We ran HSE06 ΔSCF on a Zn atom (bonded to 3 O at 1.91 to 2.01 Å and 1 N at 2.07 Å; bonded to the added N; 1.4 Å into the amorphous In3GaZn2O8 from the interface) at N on O's site with added H (charge 0; 2.4 Å into the amorphous In3GaZn2O8 from the interface) in a stack of amorphous HfO2 film on amorphous In3GaZn2O8 (remark: atoms' shifts narrowly missed their lab check; one small model of the interface; a lower structure may be missing) and found that its Zn 2p binding energy shift relative to the average inside the defect-free amorphous In3GaZn2O8 is -0.09 eV.
When cyclo[CH(O)CH2CH2CHCHCH]* + O* → cyclo[CCH(O)CH2CH2CHCH]* + OH* on Ru(10-11) is calculated with r2SCAN+rVV10//rev-vdW-DF2 (remark: not checked against measurements), the reaction energy relative to isolated adsorbed species, without coadsorbate interactions is 0.26 eV.
We ran HSE06 on a H–P defect pair (H_i–P_Si) in zinc-blende SiGe (an ordered alloy, charge +1, spin 1/2, about C3v symmetry, nucleus: P with 1 H at 1.50 Å and 3 Ge at 2.37 to 2.38 Å, part of the defect, 3.35 Å from the atom with the most spin) (remark: this charge is never the stable one; the isotropic part lacks core polarization) and found that its ³¹P HFC Axx (principal value of smallest magnitude) is 336 MHz, its intermediate-magnitude principal value of the ³¹P hyperfine tensor is 336 MHz and its largest-magnitude eigenvalue of A(³¹P) is 579 MHz.
We ran LAK on r2SCAN geometries on a Ga atom (bonded to 4 O; 2.32 Å from the defect) at an O vacancy holding one H (charge +1; as H on metal; the missing O was bonded to 3 Ga; nearest metals Ga at 2.0 Å, Ga at 2.4 Å, Ga at 2.5 Å, Ga at 3.1 Å and Zn at 3.5 Å) in a-Ga-Zn-O (cation ratio Ga:Zn = 5:1) (remark: such values missed their lab check; a learned potential made the glass) and found that its nuclear quadrupole coupling constant C_Q of ⁷¹Ga is -30.9 MHz.
When the gas-phase reaction WCl4 → WCl3 + Cl is calculated with r2SCAN-D4//PBE0-D3(BJ), the reaction enthalpy ΔrH at T = 298 K is 385.8 kJ/mol.
We ran r2SCAN+rVV10 on a 6-atom Au cluster on single-layer hexagonal BN (lowest total energy among the structures sampled, no cluster-surface reaction) (remark: this method missed its lab check) and found that its binding energy per atom relative to isolated adatoms (positive = bound) is 1.82 eV, its energy required to detach a single atom from the cluster onto the bare surface as an isolated adatom is 3.08 eV, its formation energy per metal atom (reference: bulk metal) is 1.46 eV, its binding energy per atom relative to free atoms (positive = bound) is 2.36 eV, its splitting energy into 4-atom + 2-atom adsorbed clusters is 2.23 eV and its splitting energy into 3-atom + 3-atom adsorbed clusters is 3.61 eV.
We ran HSE06 on r2SCAN+rVV10 geometries on the antipolar Pbca phase of Hf0.5Zr0.5O2 with Ca substituted on 3.12% of the cation sites and 1.56% of the O sites vacant for charge compensation (epitaxial constraint: polar phase (001), biaxial strain 0%, orientation of lowest energy for this phase, 1 SQS, Zr16Hf15CaO63) (remark: not checked against measurements) and found that its HOMO energy relative to the polar Pca2_1 film, anion-aligned is -0.11 eV and its conduction band minimum relative to that of the polar Pca21 film (aligned at the anions) is 0.21 eV.
We ran rev-vdW-DF2//r2SCAN+rVV10 on tricarbonyl(trimethylenemethane)ruthenium adsorbed on a full inhibitor layer of acetylacetone (enol) (bound by Hacac + OH* → C5H7O2* + H2O; 2.8 per nm²), less one molecule per cell, on Cu2O(100) with a bridging OH density of 5.6 nm⁻², as a model of the native oxide on Cu (cell footprint 1.43 nm²) (remark: not checked against measurements) and found that its E_ads of the molecule (negative = bound) is -0.52 eV.
We ran HSE06 on r2SCAN+rVV10 geometries on Pca2₁ ZrO2:N (3.12% anion-site substitution, 1.56% of O sites vacant for charge compensation) (stress-free Zr32O61N2 supercell, uniform polarization switching with interchange of the polar and nonpolar layers) (remark: not checked against measurements) and found that its energy barrier to polarisation reversal, ΔEb is 48.6 meV per formula unit.
We ran PBEsol + transition-state theory with r2SCAN vibrations on the Nb vacancy on Al/Nb-terminated D022 Al3Nb(112) (ideal cut) (remark: the same calculation in r2SCAN missed its lab check on pure metals' adatoms; a lower path may exist; uses lower magnetic states in which it wasn't relaxed; an unusually large prefactor, for which the harmonic approximation is untested) and found that its log10 of the defect diffusion coefficient along [11-1] in cm²/s at 300 °C is -46.9, its base-10 logarithm of the surface mass-transport coefficient δD in cm³ s⁻¹ in the [11-1] direction at 100 °C, stoichiometric material is -84.6, its base-10 logarithm of the surface mass-transport coefficient δD in cm³ s⁻¹ in the [11-1] direction at 300 °C, stoichiometric material is -57.5 and its base-10 logarithm of the surface mass-transport coefficient δD in cm³ s⁻¹ in the [11-1] direction at 400 °C, stoichiometric material is -50.0.
We ran rev-vdW-DF2 on splitting of chemisorbed HN(CH3)2 into adsorbed N(CH3)2 and a hydrogen adatom on Si-terminated MoSi2(112) with the tetragonal structure (remark: not checked against measurements) and found that its reaction energy relative to isolated adsorbed species, without coadsorbate interactions is -0.37 eV.
When a Sn atom occupying a Mg lattice site in rutile MgF2 (P42/mnm) is calculated with r2SCAN with HSE06 band edges (remark: a charge may not be stable; such peaks were too low in GaN), the vertical emission energy for radiative electron capture by the +1 state is 2.90 eV.
We ran ωB97M-V/C-PCM//B3LYP-D4 with no outer waters and a literature proton hydration energy on the aqueous-phase deprotonation step [NbO(O2)(OH)(H2O)3] → [NbO(O2)(OH)2(H2O)2]⁻ + H⁺ (ligand, in any protonation state: peroxide) (remark: the same calculation in ωB97M-V/SMD missed its lab check) and found that its acidity constant pK_a at 25 °C is 3.4.
When the reaction [CHO2]* + HfCp(NMe2)3 → NMe2* + [CHO2]Hf(C5H5)(NMe2)2* (HfCp(NMe2)3 = (cyclopentadienyl)tris(dimethylamido)hafnium) at a full inhibitor layer of HCOOH (bound by HCOOH → CHO2* + ½ H2; 7.4 per nm²), less one molecule per cell, on bare W(110) surface (cell footprint 1.48 nm²) is calculated with optB88-vdW//r2SCAN+rVV10 (remark: not checked against measurements; an unconfirmed saddle), the energy of the transition state with respect to the separated reactants is 1.65 eV and the ΔE‡ (from the adsorbed state) is 2.83 eV.
When the gas-phase dissociative electron attachment e⁻ + CuH(acac) → Cu(acac)⁻ + H (acac: acetylacetonato) is calculated with B2GP-PLYP-D3(BJ)//ωB97X-D3(BJ) (remark: not checked against measurements; the double hybrid and the other functionals disagree), the Eth (thermochemical, 0 K) is 0.92 eV.
We ran HSE06-D3(BJ)//r2SCAN+rVV10 on bis(ethylcyclopentadienyl)ruthenium adsorbed on a full inhibitor layer of acetylacetone (enol) (bound by Hacac + OH* → C5H7O2* + H2O; 3.0 per nm²), less one molecule per cell, on hydroxylated monoclinic ZrO2 (-111) surface with a bridging OH density of 4.5 nm⁻² (cell footprint 1.33 nm²) (remark: not checked against measurements; the reference layer relaxed to a lower form) and found that its E_ads of the molecule (negative = bound) is -1.14 eV.